Q: What does PBE give for Ge3NdNi in Cmmm, orthorhombic?
A: The lattice constant a is 4.154 Å, the lattice constant b is 21.91 Å and the lattice constant c is 4.185 Å.

Task: estimate the LDA result for HfO6PbSr2 in Amm2, orthorhombic.
Answer: lattice constant a 8.246 Å, lattice constant b 5.844 Å, lattice constant c 5.858 Å, density 7.729 g/cm³ and mean distance to the nearest neighbour 2.149 Å

Q: What does PBEsol give for CdCu2Se4Si in I-4, tetragonal?
A: The lattice constant a is 5.610 Å, the lattice constant c is 11.24 Å, the density is 5.479 g/cm³, the mean distance to the nearest neighbour is 2.379 Å, the shortest distance from Cd to its first shell of neighbours is 2.609 Å and the longest distance from Cd to its first shell of neighbours is 2.609 Å.

Q: What does r²SCAN give for Na2O in Pn-3m, cubic (2 GPa)?
A: The lattice constant a is 4.902 Å, the density is 1.747 g/cm³, the mean distance to the nearest neighbour is 2.123 Å and the mean distance from the Na site to its 2 nearest neighbours is 2.123 Å.
Measurements on Na2O (Fm-3m) at ambient pressure find a density of 2.36 g/cm³.

Q: What does PBE give for InAl5P3As3 in Cm?
A: The lattice constant a is 20.90 Å, the lattice constant b is 4.020 Å, the lattice constant c is 6.971 Å, the density is 3.410 g/cm³, the mean distance to the nearest neighbour is 2.426 Å and the β of the conventional cell is 109.4 °.

Q: What does PBE+D3(BJ) give for NbS4Sc in P2/m, monoclinic (+0.75% (100) biaxial strain)?
A: The lattice constant a is 5.536 Å, the lattice constant b is 3.513 Å, the lattice constant c is 6.185 Å, the density is 3.673 g/cm³, the mean distance to the nearest neighbour is 2.462 Å and the shortest distance from Sc to its first shell of neighbours is 2.532 Å.

Q: What does PBEsol give for CNa2SSr2 in P-6, hexagonal (+3% uniaxial strain parallel to [0001])?
A: The lattice constant a is 7.157 Å, the lattice constant c is 8.851 Å, the density is 3.366 g/cm³, the mean distance to the nearest neighbour is 2.768 Å, the shortest distance from S to its first shell of neighbours is 2.776 Å and the longest distance from S to its first shell of neighbours is 3.169 Å.

Task: estimate the PBE+U result for CaK2O12V4 in P4/mmm, tetragonal.
Answer: lattice constant a 7.840 Å and lattice constant c 5.512 Å

Q: What does r²SCAN give for ordered Sn0.125Ge0.25Si0.625 in P3m1, trigonal (2 GPa)?
A: The lattice constant a is 3.933 Å, the lattice constant c is 13.02 Å, the density is 3.850 g/cm³, the mean distance to the nearest neighbour is 2.389 Å, the shortest distance from Si to its first shell of neighbours is 2.340 Å and the longest distance from Si to its first shell of neighbours is 2.579 Å.

Task: estimate the PBE result for CoGeNiSi in P2_1, monoclinic.
Answer: lattice constant a 4.576 Å, lattice constant b 4.554 Å, lattice constant c 4.585 Å, density 7.591 g/cm³, mean distance to the nearest neighbour 2.369 Å and β of the conventional cell 90.51 °

Task: estimate the PBE result for C8Si7Ta in R3m, rhombohedral (+1.6% uniaxial strain parallel to [0001]).
Answer: lattice constant a 3.121 Å, lattice constant c 63.28 Å, density 4.421 g/cm³, mean distance to the nearest neighbour 1.918 Å, shortest distance from C to its first shell of neighbours 1.905 Å and longest distance from C to its first shell of neighbours 2.052 Å

Q: What does PBE give for ordered Cd0.25Zn0.75O in Amm2, orthorhombic (+0.5% (001) biaxial strain)?
A: The lattice constant a is 3.363 Å, the lattice constant b is 6.782 Å, the lattice constant c is 9.481 Å, the density is 5.722 g/cm³, the mean distance to the nearest neighbour is 2.028 Å and the shortest distance from Zn to its first shell of neighbours is 1.976 Å.

Task: estimate the PBE result for AlB2-type B2Mg (3 GPa).
Answer: lattice constant a 3.060 Å, lattice constant c 3.482 Å, density 2.702 g/cm³, mean distance to the nearest neighbour 2.004 Å, shortest distance from Mg to its first shell of neighbours 2.480 Å and longest distance from Mg to its first shell of neighbours 2.480 Å
In experiments on B2Mg (P6/mmm) at ambient pressure, the density is 2.57 g/cm³. In experiments on B2Mg (hexagonal, P6/mmm) at ambient pressure, a = 3.086, c = 3.522 Å.

Task: estimate the PBEsol result for CuMn2NiSb2 in R3m, rhombohedral.
Answer: lattice constant a 4.175 Å, lattice constant c 20.47 Å, density 7.669 g/cm³ and mean distance to the nearest neighbour 2.528 Å

Task: estimate the PBE result for Ta9Co2S6 in P-62m (-0.75% biaxial strain in the (0001) plane).
Answer: lattice constant a 10.20 Å, lattice constant c 3.369 Å, density 10.60 g/cm³, mean distance to the nearest neighbour 2.460 Å, shortest distance from Ta to its first shell of neighbours 2.408 Å and longest distance from Ta to its first shell of neighbours 2.551 Å

Task: estimate the PBEsol result for Rb2VPAs in Immm (at 1.5 GPa).
Answer: lattice constant a 4.690 Å, lattice constant b 4.845 Å, lattice constant c 11.38 Å, density 4.210 g/cm³, mean distance to the nearest neighbour 2.726 Å and shortest distance from V to its first shell of neighbours 2.345 Å